Computed values

Q: What does r²SCAN give for orthorhombic Rb2Pd3Se4 in Fmmm, orthorhombic?
A: The formation energy is -0.8 eV per atom.

Q: What does PBEsol+DMFT give for monoclinic Cu3In2FeS6 in C2, monoclinic (remark: not the ground state)?
A: The maximum dynamically screened moment of a d shell in the paramagnetic state is 3.115 μB and the largest instantaneous d-shell magnetic moment is 3.233 μB.

Task: estimate the rVV10 result for rhombohedral Ti3S5Se in R3, rhombohedral.
Answer: computed VBM–CBM gap 0.0 eV

Q: What does MACE-MPA-0 (machine-learned potential) give for tetragonal Ta2Tl in I4/mmm, tetragonal (remark: without LO-TO splitting)?
A: The highest-frequency Γ mode without LO–TO splitting is 86 cm⁻¹.